Formula; Symmetry; Case; Theory; Remark; Result
Na2SiSe3; C2/m; -; r²SCAN; -; energy of formation -0.99 eV/atom
Ca3MnO4; P2/c; double counting: following, kelvin: 600; PBEsol+DMFT at 600 K, paramagnetic; -; "gap of the paramagnet by DMFT 4.9 eV; paramagnet's largest lasting local moment along one axis by DMFT 4.9 μB; largest instantaneous local moment along one axis by DMFT 4.88 μB"
NaMoSi2O6; I41/acd; -; r²SCAN; -; "density 3.41 g/cm³; energy above competing phases 58 meV/atom; cohesive energy 5.86 eV/atom"
K3Au3Bi2; Pmmn; -; HSE06; -; calculated band gap 0.99 eV
MnFeO4; Imma; -; HSE06; -; energy of formation -1.31 eV/atom
Ba3Hg3Bi4; I-43d; -; PBE; -; "density 8.78 g/cm³; energy above competing phases -7 meV/atom; cohesive energy 2.24 eV/atom; states at Fermi level 0.116 per eV per atom"
ScMn4Al8; I4/mmm; -; r²SCAN; -; "density 4.10 g/cm³; energy above competing phases 17 meV/atom; cohesive energy 3.86 eV/atom; states at Fermi level 0.28 per eV per atom"
Li7TbCd2; P4/mmm; -; r²SCAN; "4f moments left out; the magnetic order is undecided"; net moment 0.02 μB/atom
Pd2PtF6; P42/mnm; -; r2SCAN linear response; -; "magnon bandwidth by linear response 141 meV; Curie-Weiss temperature by linear response -451 K; magnon speed by linear response 51.6 km/s"
HoTeF; R-3m; -; r2SCAN+rVV10; -; density 6.86 g/cm³
3R-tantalum carbosulfide; -; -; PBE; -; calculated band gap 0.00 eV
Ti2FeCo3Si2; Pn-3m; -; r²SCAN; -; "largest atomic moment 1.04 μB; magnetisation 0.38 T; size of the spin polarisation at Fermi level 100 %; lead of parallel spins over the best other order 6 meV per magnetic atom"
K2PdSe2; Immm; -; r2SCAN+rVV10; -; volume 26.4 Å³/atom
Pa2GeAs2; P4/nmm; -; PBEsol; -; energy of formation -0.85 eV/atom
KLiTe; P4/nmm; -; r2SCAN+rVV10; -; bulk modulus 22 GPa
Cs3LaV2O8; P-3m1; -; HSE06; -; calculated least direct gap 5.08 eV